| Formula | Symmetry | Functional | Result |
|---|---|---|---|
| monoclinic ZnSbF5 | C2/c | r2SCAN | F 2p orbital occupancy per atom 5.7; barycentre of the filled part of the F 2p band referenced to the valence band edge Ev -3.45 eV |
| V5Mo4 | I4/mmm | r2SCAN | V 3d orbital occupancy per atom 3.9; DOS-weighted average of E − EF over occupied V 3d states -1.47 eV; Mo 4d orbital occupancy per atom 5.4; DOS-weighted average of E − EF over occupied Mo 4d states -2.25 eV |
| tetragonal Ba2MgAu4Ga3 intermetallic | P-4m2 | r2SCAN | Ba 5p orbital occupancy per atom 6.0; DOS-weighted average of E − EF over occupied Ba 5p states -13.66 eV; Au 5d orbital occupancy per atom 9.7; DOS-weighted average of E − EF over occupied Au 5d states -4.88 eV; Ga 4s orbital occupancy per atom 1.6; DOS-weighted average of E − EF over occupied Ga 4s states -6.11 eV |
| monoclinic Ba6TeSe3S2 | C2/m | r²SCAN+rVV10 | Se 4p orbital occupancy per atom 5.5; barycentre of the filled part of the Se 4p band referenced to the valence band edge Ev -1.04 eV; S 3p orbital occupancy per atom 5.5; barycentre of the filled part of the S 3p band referenced to the valence band edge Ev -1.18 eV |
| hexagonal Mn4CoGaN2 (manganese cobalt gallium nitride) | P-6m2 | r2SCAN | Ga 4p orbital occupancy per atom 2.4; DOS-weighted average of E − EF over occupied Ga 4p states -4.10 eV; N 2p orbital occupancy per atom 4.3; DOS-weighted average of E − EF over occupied N 2p states -5.73 eV |
| triclinic samarium borate | P-1 | r2SCAN | Sm 5d orbital occupancy per atom 1.2; barycentre of the filled part of the Sm 5d band referenced to the valence band edge Ev -3.00 eV; B 2p orbital occupancy per atom 1.0; barycentre of the filled part of the B 2p band referenced to the valence band edge Ev -4.17 eV; O 2p orbital occupancy per atom 4.9; barycentre of the filled part of the O 2p band referenced to the valence band edge Ev -2.47 eV |
| Pd5CuAu6 | Immm | r2SCAN | Pd 4d orbital occupancy per atom 9.4; DOS-weighted average of E − EF over occupied Pd 4d states -2.04 eV; Cu 3d orbital occupancy per atom 9.8; DOS-weighted average of E − EF over occupied Cu 3d states -1.94 eV; Au 5d orbital occupancy per atom 9.7; DOS-weighted average of E − EF over occupied Au 5d states -4.07 eV |
| Ac2Al2Ge | Cmcm | r2SCAN | Ac 6d orbital occupancy per atom 2.2; DOS-weighted average of E − EF over occupied Ac 6d states -1.96 eV; Ac 5f orbital occupancy per atom 0.3; DOS-weighted average of E − EF over occupied Ac 5f states -2.56 eV; Al 3p orbital occupancy per atom 2.1; DOS-weighted average of E − EF over occupied Al 3p states -2.47 eV |
| orthorhombic Sc5Ni4Ge6 (scandium nickel germanide) | Immm | r2SCAN | Ge 4p orbital occupancy per atom 3.2; DOS-weighted average of E − EF over occupied Ge 4p states -3.41 eV |
| tetragonal Mg30FeSnO32 (magnesium iron tin oxide) | P4/mmm | r²SCAN+U | O 2p orbital occupancy per atom 5.5; barycentre of the filled part of the O 2p band referenced to the valence band edge Ev -5.20 eV |
| monoclinic Au6Sn2Ge (gold tin germanide) | C2/m | r2SCAN | Ge 4s orbital occupancy per atom 1.7; DOS-weighted average of E − EF over occupied Ge 4s states -8.68 eV; Ge 4p orbital occupancy per atom 2.8; DOS-weighted average of E − EF over occupied Ge 4p states -4.26 eV |
| tetragonal Y2ScGa9 intermetallic | P4/mmm | r2SCAN | Ga 4p orbital occupancy per atom 2.0; DOS-weighted average of E − EF over occupied Ga 4p states -3.43 eV |
| tetragonal SrFeAgP (strontium iron silver phosphide) | P4/nmm | r2SCAN | Fe 3d orbital occupancy per atom 6.8; DOS-weighted average of E − EF over occupied Fe 3d states -2.92 eV; Ag 4d orbital occupancy per atom 9.9; DOS-weighted average of E − EF over occupied Ag 4d states -4.95 eV; P 3p orbital occupancy per atom 4.3; DOS-weighted average of E − EF over occupied P 3p states -4.08 eV |
| tetragonal Ti4MnRu5 intermetallic | P4/mmm | r2SCAN | Ti 3d orbital occupancy per atom 2.8; DOS-weighted average of E − EF over occupied Ti 3d states -2.55 eV; Mn 3d orbital occupancy per atom 5.5; DOS-weighted average of E − EF over occupied Mn 3d states -2.78 eV; Ru 4d orbital occupancy per atom 7.4; DOS-weighted average of E − EF over occupied Ru 4d states -2.70 eV |
| La6Mg23Bi | Fm-3m | r2SCAN | La 5d orbital occupancy per atom 2.9; DOS-weighted average of E − EF over occupied La 5d states -1.29 eV; La 4f orbital occupancy per atom 0.1; DOS-weighted average of E − EF over occupied La 4f states -0.93 eV; Bi 6s orbital occupancy per atom 1.6; DOS-weighted average of E − EF over occupied Bi 6s states -10.65 eV |
| triclinic KLi2SnF8 (potassium lithium tin fluoride) | P-1 | r2SCAN | K 3p orbital occupancy per atom 6.0; barycentre of the filled part of the K 3p band referenced to the valence band edge Ev -9.28 eV; Sn 5s orbital occupancy per atom 0.5; barycentre of the filled part of the Sn 5s band referenced to the valence band edge Ev -5.79 eV; Sn 5p orbital occupancy per atom 0.7; barycentre of the filled part of the Sn 5p band referenced to the valence band edge Ev -3.50 eV |
| rhombohedral La2NiRuO6 (lanthanum nickel ruthenium oxide) | R-3 | r²SCAN+U | Ru 4d orbital occupancy per atom 5.9; barycentre of the filled part of the Ru 4d band referenced to the valence band edge Ev -3.89 eV; O 2p orbital occupancy per atom 4.9; barycentre of the filled part of the O 2p band referenced to the valence band edge Ev -4.00 eV |
| orthorhombic rubidium tetrachlorozincate | Pnma | r²SCAN+rVV10 | Rb 4p orbital occupancy per atom 6.0; barycentre of the filled part of the Rb 4p band referenced to the valence band edge Ev -8.63 eV; Zn 3d orbital occupancy per atom 10; barycentre of the filled part of the Zn 3d band referenced to the valence band edge Ev -4.80 eV; Cl 3p orbital occupancy per atom 5.7; barycentre of the filled part of the Cl 3p band referenced to the valence band edge Ev -1.15 eV |
| AgPbScF6 | P-31c | r2SCAN | Ag 4d orbital occupancy per atom 10; barycentre of the filled part of the Ag 4d band referenced to the valence band edge Ev -0.63 eV; Pb 6s orbital occupancy per atom 1.9; barycentre of the filled part of the Pb 6s band referenced to the valence band edge Ev -5.29 eV; Pb 6p orbital occupancy per atom 0.6; barycentre of the filled part of the Pb 6p band referenced to the valence band edge Ev -4.52 eV |
| C13H11NS2 | P-1 | r²SCAN+rVV10 | C 2p orbital occupancy per atom 2.8; barycentre of the filled part of the C 2p band referenced to the valence band edge Ev -5.09 eV; H 1s orbital occupancy per atom 0.7; barycentre of the filled part of the H 1s band referenced to the valence band edge Ev -6.18 eV; N 2p orbital occupancy per atom 3.4; barycentre of the filled part of the N 2p band referenced to the valence band edge Ev -3.90 eV |
| tetragonal Sr2Pd3ZnGa4 intermetallic | P-4m2 | r2SCAN | Pd 4d orbital occupancy per atom 9.4; DOS-weighted average of E − EF over occupied Pd 4d states -3.37 eV; Zn 3d orbital occupancy per atom 9.9; DOS-weighted average of E − EF over occupied Zn 3d states -7.53 eV; Ga 4s orbital occupancy per atom 1.4; DOS-weighted average of E − EF over occupied Ga 4s states -6.35 eV |
| monoclinic Sr2TiSnO6 (strontium titanium tin oxide) | C2/m | r2SCAN | Ti 3d orbital occupancy per atom 2.0; barycentre of the filled part of the Ti 3d band referenced to the valence band edge Ev -3.04 eV; Sn 5s orbital occupancy per atom 0.6; barycentre of the filled part of the Sn 5s band referenced to the valence band edge Ev -6.47 eV; Sn 5p orbital occupancy per atom 0.9; barycentre of the filled part of the Sn 5p band referenced to the valence band edge Ev -3.92 eV |
| BaLaMg2Ru | P4/mmm | r2SCAN | Ba 5p orbital occupancy per atom 6.0; DOS-weighted average of E − EF over occupied Ba 5p states -14.47 eV; La 5d orbital occupancy per atom 2.8; DOS-weighted average of E − EF over occupied La 5d states -1.86 eV; La 4f orbital occupancy per atom 0.3; DOS-weighted average of E − EF over occupied La 4f states -1.39 eV |
| KPaVO4 | Imma | r²SCAN+U | V 3d orbital occupancy per atom 3.4; barycentre of the filled part of the V 3d band referenced to the valence band edge Ev -0.89 eV; O 2p orbital occupancy per atom 4.8; barycentre of the filled part of the O 2p band referenced to the valence band edge Ev -4.14 eV |